First-principles data

SevenNet-l3i5 (machine-learned potential) predicts that tetragonal AlNbCo<sub>6</sub> (space group P4/mmm, No. 123) has a bulk modulus K of 193 GPa. r²SCAN gives tetragonal BaSrTi<sub>2</sub>O<sub>6</sub> (space group I4mm, No. 107) (+1.2% equibiaxial strain in (001)) a strain energy of 3.453 meV/atom and an average of the two in-plane principal stresses (tension taken as positive) of 3.844 GPa. PBE+U gives orthorhombic Y<sub>2</sub>Cr<sub>2</sub>Al<sub>2</sub>O<sub>9</sub> (space group Pbam, No. 55) a largest local magnetic moment (spin contribution) of 2.890 Bohr magnetons. LDA predicts that ε-AuSn<sub>2</sub> (+0.75% equibiaxial strain in (001)) has a mean density of states in a window of roughly ±0.4 eV centred on E<sub>F</sub> of 0.395 states/eV per atom. PBE+U gives monoclinic Mn<sub>2</sub>PdCu<sub>3</sub>O<sub>6</sub> (space group C2, No. 5) a magnetization M of 0.64 μ_B/atom. HSE gives a 2D sheet of GeCrTe<sub>3</sub> (ε<sub>biax</sub> = +2.4% in plane) a largest local magnetic moment (spin contribution) of 3.483 Bohr magnetons. SCAN gives monoclinic Ti<sub>3</sub>PtSi<sub>4</sub> (space group Pm, No. 6) a mean density of states in a window of roughly ±0.2 eV centred on E<sub>F</sub> of 0.552 states/eV per atom. GGA-PBEsol predicts that monoclinic ordered Ta<sub>1.6</sub>Nb<sub>0.4</sub>C (space group C2/m, No. 12) has a mean density of states in a window of roughly ±0.4 eV centred on E<sub>F</sub> of 0.324 states/eV per atom, a G<sub>VRH</sub> of 142.3 GPa and a VRH-averaged elastic modulus E of 362.1 GPa. GGA-PBEsol gives hexagonal ordered Ta<sub>0.5</sub>Nb<sub>0.5</sub>N (space group P-6m2, No. 187) (+1% equibiaxial strain in (11-20)) a theoretical E<sub>gap</sub> of 0.00 eV. LAK gives Ga (space group Cmce) (+1% biaxial strain in the (100) plane) (remark: doubtful) a mean density of states in a window of roughly ±0.2 eV centred on E<sub>F</sub> of 0.150 states/eV per atom. GGA-PBEsol gives trigonal FePtNi (space group P3m1, No. 156) (under biaxial strain of +3% in the (0001) plane, other dimensions fixed) a theoretical E<sub>gap</sub> of 0.00 eV. rev-vdW-DF2 predicts that rhombohedral InAlNBr (space group R3m, No. 160) (at the lattice parameters of NaAlNBr) has a theoretical E<sub>gap</sub> of 0.00 eV. r²SCAN predicts that triclinic Na<sub>4</sub>VTeO<sub>6</sub> (space group P-1, No. 2) has a largest local magnetic moment (spin contribution) of 2.400 Bohr magnetons. HSE gives monoclinic ordered Sn<sub>0.5</sub>Ge<sub>0.5</sub>S (space group Cc, No. 9) a theoretical E<sub>gap</sub> of 1.55 eV. PET-OMat-S (machine-learned potential) gives Ir4GeSi3 (space group R3) a ΔE<sub>f</sub> of -0.46 eV per atom. WC gives hexagonal MnPdGe (space group P-62m, No. 189) (spin-paired calculation) a mean density of states in a window of roughly ±0.4 eV centred on E<sub>F</sub> of 1.644 states/eV per atom. GGA-PBEsol predicts that tetragonal MgPbBi<sub>2</sub> (space group P4/mmm, No. 123) (-2.4% equibiaxial strain in (001)) has a mean density of states in a window of roughly ±0.2 eV centred on E<sub>F</sub> of 0.524 states/eV per atom, an average Fermi velocity of 9.455 10⁵ m/s and an average of the two in-plane principal stresses (tension taken as positive) of -1.286 GPa. MACE-MPA-0 (machine-learned potential) predicts that orthorhombic Sn<sub>2</sub>ZrTiO<sub>6</sub> (space group Pmm2, No. 25) (uniaxially strained by +1.5% along [010]) has a strain energy of 0.892 meV/atom and an axial stress under uniaxial loading (tensile positive) of 1.146 GPa. MACE-MPA-0 (machine-learned potential) predicts that hexagonal Ta<sub>6</sub>AlSiC<sub>4</sub> (space group P-6m2, No. 187) has a minimum optical phonon frequency ω<sub>min</sub> at the Γ point (imaginary modes negative) of 52.53 1/cm. PET-OMat-S (machine-learned potential) gives Sc2GaN3 (space group P-3m1) a volume of 11.0 Å³ per atom. GGA-PBEsol predicts that WMoN2 (space group P63/mmc) (+2% uniaxial strain along [1-100]) has a mean density of states in a window of roughly ±0.2 eV centred on E<sub>F</sub> of 0.360 states/eV per atom and an axial stress under uniaxial loading (tensile positive) of 9.967 GPa. GGA-PBEsol gives TiMo (space group Cmmm) (remark: without LO-TO splitting) a highest Γ-point phonon frequency of 235 1/cm. PET-MAD-S 1.6 (machine-learned potential) gives In3PAsSb (space group P3m1) an elastic modulus C<sub>44</sub> of 22.07 GPa. MACE-MPA-0 (machine-learned potential) gives monoclinic In<sub>2</sub>GaYN<sub>4</sub> (space group Pm, No. 6) a bulk modulus K of 107 GPa. GGA-PBE predicts that orthorhombic BaTiO<sub>3</sub> (space group Amm2, No. 38) has a total energy with respect to the P4mm structure of -2.45 meV/atom. r²SCAN gives rhombohedral Li<sub>4</sub>Au<sub>2</sub>SnPb (space group R3m, No. 160) a mean density of states in a window of roughly ±0.2 eV centred on E<sub>F</sub> of 0.248 states/eV per atom. GGA-PBEsol predicts that Fe7PtPd6 (space group P4/mmm) has a mean density of states in a window of roughly ±0.4 eV centred on E<sub>F</sub> of 0.725 states/eV per atom, a spin polarization near the Fermi level of -57.65 % and a largest local magnetic moment (spin contribution) of 2.981 Bohr magnetons. PBE+D3(BJ) gives trigonal MoReS<sub>3</sub>Te (space group P3m1, No. 156) a ΔE<sub>f</sub> of -0.47 eV per atom. r²SCAN predicts that hexagonal BiAgO<sub>2</sub> (space group P6<sub>3</sub>/mmc, No. 194) (remark: without LO-TO splitting) has a highest Γ-point phonon frequency of 599 1/cm. r²SCAN+rVV10 predicts that trigonal HfSnS<sub>2</sub>Se<sub>2</sub> (space group P3m1, No. 156) (-1.5% equibiaxial strain in (0001)) has a theoretical E<sub>gap</sub> of 0.78 eV. GGA-PBE gives tetragonal MnCu<sub>3</sub> (space group P4/mmm, No. 123) (remark: not the ground state) a volume of 12.5 Å³ per atom. PET-OMAD-S (machine-learned potential) predicts that tetragonal Al<sub>2</sub>NP (space group P-4m2, No. 115) (under biaxial strain of +2.4% in the (110) plane, other dimensions fixed) has a minimum optical phonon frequency ω<sub>min</sub> at the Γ point (imaginary modes negative) of 205.6 1/cm.